zinc blende BP, +1.6% uniaxial strain along [001] by PBE+D3(BJ) => mean electron mass 0.31 electron masses [experimental value: unstrained BP (zincblende, F-43m): electron mass 0.67 m_e (300 K)]
3C-SiC (space group F-43m), +1% uniaxial strain along [110] by rSCAN (remark: doubtful: the result may have an error that comes from the set-up or the analysis) => mean electron mass 0.30 electron masses [experimental value: unstrained SiC (zincblende, F-43m): electron mass 0.31 m_e]
trigonal Pb2CdS3 (space group #164) by DFT-PBEsol (remark: doubtful) => mean electron mass 0.26 electron masses
rhombohedral ordered In0.5Al0.5N (space group #160), -3% biaxial strain in the (0001) plane by DFT-PBEsol => mean electron mass 0.14 electron masses
MgInAlO4 (space group R3m) by DFT (r2SCAN) => mean electron mass 0.33 electron masses
tetragonal BAl2P2As (space group #119) by mBJ => mean electron mass 0.41 electron masses
trigonal GaBPSb (space group #156) by DFT (LDA) => mean electron mass 0.36 electron masses
K2S (space group Fm-3m) by DFT-PBE => mean electron mass 0.36 electron masses
cubic BAs (space group #216), -0.8% biaxial strain in the (111) plane by BLYP => mean electron mass 0.32 electron masses
rhombohedral MgCN2 (space group #166) by TPSS => mean electron mass 0.96 electron masses
Na2O (space group Fm-3m), at 15 GPa by DFT-PBEsol => mean electron mass 0.35 electron masses
ScInGaN3 (space group P3m1) by LAK => mean electron mass 0.48 electron masses